formula, case, functional, remark, classical barrier for electron capture at charge state 0 (configuration-coordinate diagram) [eV]
m-HfO2, "substitutional bromine impurity at the oxygen site, O site, CN = 3 (Hf), d_avg = 2.08 Å, M = 1 μB (q = 0), 0 μB (q = -1)", r2SCAN meta-GGA, "one charge would lose its carrier to a band; such barriers missed their lab check, and real ones can be far lower", 0.13